First-principles data

Rh(EtCp)(CO)2 adsorbed on Rh(111) precovered with 7.6 O per nm² (1.57 nm² cell) was studied in rev-vdW-DF2 (remark: the layer rearranges into a higher form than its reference, and a lower one may exist; the layer has a lower arrangement that the search missed; the search may have missed a lower arrangement of the layer), where its shortest Rh-Rh bond length at the adsorbate/surface interface equals 2.62 Å, its nearest surface Rh distance from adsorbate C equals 1.96 Å, its max. C-C bond length (adsorbate) equals 1.54 Å, its longest Rh–C bond in the adsorbed species equals 2.28 Å and its intra-adsorbate C–O bond length equals 1.17 Å.